Computed values

At the r²SCAN level, F_O in a-InGaZnO4 (cooling rate 270 K/ps) (O site, original bond lengths 1.84 Å (Ga), 2.05 Å (Zn), 2.14 Å (In), 2.18 Å (Zn)) (remark: a learned potential made the glass; not checked against measurements; one site in one model) shows a reaction energy of filling the O vacancy (negative if favourable) (from ½F2, charge 0 when empty and +1 when filled, Fermi level at the conduction band minimum) of -4.76 eV and a reaction energy of filling the O vacancy (negative if favourable) (from ½F2, charge +2 when empty and +1 when filled, Fermi level at the conduction band minimum) of -5.49 eV. At the HISS level, Cl_O in amorphous In-Zn oxide (In:Zn = 1:5) (at an O position whose bonds to Zn were 1.96, 1.99, 2.01 and 2.09 Å long before the defect was created) (remark: a learned potential made the glass; not checked against measurements; one site in one model) shows a reaction energy of filling the O vacancy (negative if favourable) (from ½Cl2, charge 0 when empty and +1 when filled, Fermi level at the conduction band minimum) of -1.94 eV and a reaction energy of filling the O vacancy (negative if favourable) (from ½Cl2, charge +2 when empty and +1 when filled, Fermi level at the conduction band minimum) of -1.91 eV. At the HSE06 (relaxed in HSE06) level, N_O in amorphous In-Ga oxide (In:Ga = 3:1) (oxygen site, original nearest neighbors: Ga 1.95 Å, In 2.14 Å, In 2.26 Å, In 2.45 Å) (remark: a learned potential made the glass; not checked against measurements, and a related check on crystals missed; one site in one model) shows a reaction energy of filling the O vacancy (negative if favourable) (from ½N2, charge 0 when empty and -1 when filled, Fermi level at the conduction band minimum) of 0.71 eV and a reaction energy of filling the O vacancy (negative if favourable) (from ½N2, charge +2 when empty and -1 when filled, Fermi level at the conduction band minimum) of 1.01 eV.